Calculated properties

Calculations on YZnPTe (R-3m) with HSE06+D3(BJ) yield a calculated direct band gap of 0.677 eV.
With DFT (r2SCAN), we obtain for HfW4Si3C8 (P3m1) a formation energy of 0.24 eV per atom.
Calculations on perovskite CdTiO3 (Pnma) with hybrid DFT (HSE06) yield an optical absorption threshold at 10 per micron of 4.049 eV, a R(589 nm) of 17.49 %, a refractive index at 589 nm of 2.438, an imaginary part of the refractive index at 589 nm of 0.000, a refractive index at 193 nm of 1.816 and an imaginary part of the refractive index at 193 nm of 1.167.
With DFT-LDA, we obtain for VSiC2 (P3m1) (-1% uniaxial strain along [11-20]) a density of states N(E) averaged over approximately E_F ± 0.4 eV of 0.387 states/eV per atom.
Calculations on TaNb2MoC4 (tantalum niobium molybdenum carbide) (P1) (P1 order) with DFT (PBEsol) yield a cell volume per atom of 10.8 Å3/atom.
With SevenNet-0 (machine-learned potential), we obtain for LiP3O8 (C2/m) a cell volume per atom of 11.9 Å3/atom.
Calculations on D022 VAl3 (+2% biaxial strain in the (110) plane) with MVS yield a calculated band-gap energy of 0.00 eV.
With DFT (r2SCAN), we obtain for Te (P3_121) (+3.6% shear strain between [11-20] and [1-100]) an E_strain of 1.121 meV per atom and a τ of 0.271 GPa.
With DFT (r2SCAN), we obtain for LaScO3 (lanthanum scandium oxide) (Imma) a formation energy of -3.87 eV per atom.
With DFT (r2SCAN), we obtain for Lu3O (lutetium oxide) (P6_3/mcm) (-0.8% biaxial strain in the (10-10) plane) a cell volume per atom of 21.3 Å3/atom.
Calculations on Zr2W2N3 (zirconium tungsten nitride) (C2/m) (+1.6% uniaxial strain along [100], other dimensions held) with PET-OMat-S (machine-learned potential) yield an E_strain of 3.810 meV per atom and a uniaxial stress (tension positive) of 6.049 GPa.
Calculations on HfTaGaC (P-3m1) with DFT (r2SCAN) yield a unit-cell parameter a of 3.193 angstrom, a cell parameter along the c axis of 13.71 angstrom, a crystal density of 12.10 g/cm^3 and a mean nearest-neighbor separation of 2.371 angstrom.